{"compound": "a-In-Sn-O (In:Sn = 1:1) containing an H_i defect", "method": "DFT (r2SCAN)", "remark": "a learned potential made the glass; not checked against measurements", "site-to-site spread (SD) of the lowest single-hop O–O proton transfer barrier, q = +1 [eV]": 0.35}
{"compound": "Cl interstitial in amorphous In-Ga-Zn-O (In:Ga:Zn = 2:1:1)", "method": "HSE06 (relaxed in HSE06)", "remark": "a learned potential made the glass; not checked against measurements; a lower hop is often missed; one hop doesn't show how mobile it is; the sites that gave a value needn't be typical", "standard deviation across sites of the lowest single-hop activation energy of Cl, charge -1 [eV]": 0.51}
{"compound": "O interstitial in amorphous In-Ga-Zn-O (In:Ga:Zn = 1:2:1)", "method": "DD-PBE0", "remark": "a learned potential made the glass; not checked against measurements; it may sooner change its charge at some sites; a lower hop is often missed", "standard deviation over sites of the lowest single-hop barrier (charge -2, the spare oxide ion moves on) [eV]": 0.34}
{"compound": "H interstitial in amorphous In-Sn-Zn-O (In:Sn:Zn = 1:1:1)", "method": "HISS", "remark": "a learned potential made the glass; not checked against measurements", "site-to-site spread (SD) of the lowest single-hop O–O proton transfer barrier, q = +1 [eV]": 0.31}
{"compound": "a-Ga-Zn-O (Ga:Zn = 1:5) containing an F_i defect", "method": "HSE06 (relaxed in HSE06)", "remark": "a learned potential made the glass; not checked against measurements; a lower hop is often missed; one hop doesn't show how mobile it is", "standard deviation across sites of the lowest single-hop activation energy of F, charge -1 [eV]": 0.30}
{"compound": "substitutional fluorine impurity (F_O) in amorphous In-Ga-Zn-O of composition In:Ga:Zn = 2:1:3", "method": "hybrid DFT (HSE06)", "remark": "a learned potential made the glass; not checked against measurements; a lower hop is often missed; one hop doesn't show how mobile it is", "standard deviation across sites of the lowest single-hop activation energy of F, charge +1 [eV]": 0.79}